{"compound": "Al13 Os4(010) surface", "space_group": "C2/m, No. 12", "system": "outermost layer Al13 Os4, subsurface Al13 Os4", "method": "r²SCAN", "outer atoms move out from slab middle (Os) [Å]": -0.09}
{"compound": "Cu1 Mg4 O5(110) surface", "space_group": "I4/mmm, No. 139", "system": "outermost layer Cu1 Mg4 O5, subsurface Cu1 Mg4 O5", "method": "r²SCAN", "outer atoms move out from slab middle (Mg) [Å]": -0.03, "outer atoms move out from slab middle (O) [Å]": 0.02, "outer atoms move out from slab middle (Cu) [Å]": 0.13}